First-principles data

[r2SCAN+U] Br6GaNpTl (space group P42nm, no. 102): net magnetic moment = 0.00 μB/atom
[r2SCAN+rVV10] Li2AgBiBr6 (space group C2): distance to the next valence band = 0.09 eV